Formula  Space group  Theory  Calculated offset of the lowest direct gap above the band gap Eg in a free-standing single layer [eV]  Monolayer ionization potential [eV]  Vacuum level difference across the freestanding monolayer [eV]  Calculated Eg(monolayer) − Eg(bulk) [eV]  Isolated-layer net areal moment density m/A [μB per nm²]
GaAlPSe  P-3m1  optB86b-vdW  0.17  5.00  0.00  0.43  0
MgI2  #164  r²SCAN+rVV10  0.00  5.12  2.65  0.30  0